Formula	System	Method	Remark	Energy of the transition state relative to the neutral site alone and HCl in the gas [eV]
normal Al-O bond in the near-interface region of Al<sub>2</sub>O<sub>3</sub> on As-terminated In<sub>0.5</sub>Ga<sub>0.5</sub>As(001)	1.0 Å into the amorphous Al2O3 from interface 1, the upper As-terminated (001) face of In0.5Ga0.5As against Al2O3, total charge 0, reaction: Al-O + HCl → Al-Cl + H-O	HSE06	one path at one site in one model; the bonds that change differ from those named; an end point may not be fully relaxed; more than one step, with one saddle converged; not checked against measurements	2.25
near-interface V_O, SiO<sub>2</sub> on Si-strained Si<sub>0.75</sub>Ge<sub>0.25</sub>(001)	0.9 Å into the Si0.75Ge0.25 from interface 1, total charge 0, reaction: Si-Si + HCl → Si-Cl + H-Si	r2SCAN	one path at one site in one model; an end point may not be fully relaxed; more than one step, with one saddle converged; not checked against measurements	1.05